When nitrogen-site carbon in zirconium aluminum nitride (Zr3AlN2) in P63/mmc (1 out of 12) is calculated with AM05 (remark: doubtful: it includes the strain energy of another functional's geometry), the substitutional energy is 2.15 eV.

We ran HSE06 on Ni substituting for Cu (site 1 of 4) in Cu10Sn3 in P63/m (1 in 20) (remark: doubtful) and found that its substitutional energy is 0.08 eV.

When bismuth-site germanium (site 3 of 4) in Bi4Sb2S2Te7 in P1 (1 out of 8) is calculated with MS0 (remark: doubtful: it includes the strain energy of another functional's geometry), the substitutional energy is 0.65 eV.

We ran SevenNet-l3i5 (machine-learned potential) on aluminum-site indium in V3Al intermetallic in Pm-3n (1 out of 8) and found that its substitutional energy is 0.84 eV.

When indium-site zinc (9-fold site) in lanthanum indium oxide (La5In3O) in Fmmm (1 out of 12) is calculated with rev-vdW-DF2 (remark: doubtful: it includes the strain energy of another functional's geometry), the substitutional energy is 0.60 eV.

We ran MACE-MPA-0 (machine-learned potential) on sulfur-site arsenic (site 3 of 4) in Cd6ZnS4Se3 in R3m (1 out of 12) and found that its substitutional energy is 1.38 eV.

We ran AM05 on chlorine-site selenium in KClF2 in R-3m (1 out of 8) (remark: doubtful: it includes the strain energy of another functional's geometry) and found that its substitutional energy is 0.88 eV.

When N substituting for S (site 2 of 3) in Cd2STe in P3m1 (1 in 9) is calculated with PET-MAD-S 1.6 (machine-learned potential), the substitutional energy is 3.49 eV.